Calculated properties

Within HSE06@PBE, a (100)-oriented surface of Al2BP3 (I-4m2) (7.2-Å-thick slab) is found to have a computed minimum vertical band gap of 1.836 eV. Al incorporated on the Zn sublattice (AlZn) (6-fold site) in Zn5Ca (P6/mmm) (3.33% Al doping) was studied in PBE (remark: doubtful), where its DOS within ~0.4 eV of EF equals 0.320 states/eV per atom. Zr3TeS2 (R32) was studied in PET-MAD-S 1.6 (machine-learned potential), where its bulk modulus equals 119 GPa. The (110) surface of NaTl (Pm-3m) (10.9 Å film) was studied in vdW-DF2, where its E_vac − EF equals 2.57 eV. Within PBE, a (11-20)-oriented surface of InBP2 (P3m1) (5.5-Å-thick slab) is found to have an E_vac − EF of 4.93 eV. Within PBEsol, vanadium incorporated on the Cd sublattice in HgCdSTe (P3m1) (25% V-doped, at a (0001) biaxial strain of +0.8% (ordered structure's axes)) (remark: doubtful: the moment doesn't fit the electron count, so bands are partly filled on this k-mesh) is found to have a M_tot per cell of 2.483 μ_B and a maximum site-projected spin moment of 1.796 μ_B. Within PBEsol, Mn incorporated on the Cu sublattice (MnCu) (site 2 of 2) in kesterite-type copper zinc tin sulfide (25% Mn-doped, under -0.8% (001) epitaxial strain) is found to have an a-axis length of 5.339 Å, a c of 11.13 Å, an average distance from the impurity site to the 4 nearest atoms of 2.324 Å and a volumetric strain based on volume per atom of 2.301 %. Within PBEsol, a (010)-oriented surface of NiPdFe (Imm2) (8.8-Å-thick slab) is found to have an E_vac − EF of 4.67 eV. Within WC, a (100)-oriented surface of AgAu5 (C2/m) (14.3-Å-thick slab) is found to have a DOS within ~0.2 eV of EF of 0.294 states/eV per atom. Within PBEsol, Sr5Si2Se (P4/mmm) is found to have an a-axis length of 4.627 Å and a c of 12.16 Å. Within PBE, Zr4Y3LaO14 (R-3m) (remark: doubtful) is found to have a hole effective mass (harmonic mean over directions) of 0.925 m₀. Within HSE03, a (100)-oriented surface of AlGaBiInSb4 (I-4) (15.9-Å-thick slab) (remark: doubtful: the cell's symmetry or starting geometry may have kept it from a lower structure) is found to have an ionization potential of 4.57 eV. Within rev-vdW-DF2, a neutral W vacancy (VW) in tungsten dioxide (WO2) (P6_3/mmc) (24-atom host supercell) is found to have an average displacement of first-nearest-neighbor atoms away from the defect site of 0.075 Å and a displacement d_max of the most displaced host atom of 0.122 Å. Within LDA, a two-dimensional (2D) nanosheet of Si3C5 (Cm) (N = 2 layers) (remark: doubtful) is found to have an electron affinity χ of 4.50 eV. AgCoV (Imm2) was studied in PBE (remark: doubtful), where its atomic volume equals 13.9 Å³ per atom. K3TlCl4 (Pm-3m) was studied in PBEsol, where its computed bandgap equals 3.12 eV.